Calculated properties

Crystal  Space group  System  experiment  Method  Remark  Average electron effective mass [mₑ]
Ga2SSeTe  Cc  +4.5% shear deformation between [010] and [001]  -  mTASK  doubtful  0.48
C2H6Se6  P21/c  -  -  vdW-DF-C09  -  1.46
hcp Ar  P63/mmc  -  Ar (solid, Fm-3m): electron mass 0.45 m_e (from Wannier series of CH3I impurity, impurity exciton spectra)  vdW-DF3-opt2  -  0.55
Cu2MoO4  C2/c  -  -  r2SCAN  -  0.90
C7H10O5  P1  -  -  HSE06  doubtful  4.45
HfSiO4 (hafnium silicate)  I41/amd  -1% uniaxial deformation along [001]  -  PBEsol  doubtful: two programs disagree under PBEsol  3.02
SScSe  P-1  -  -  HSE06  doubtful  0.54
BaIn2O6Sn  R-3  -  -  HSE06  -  0.35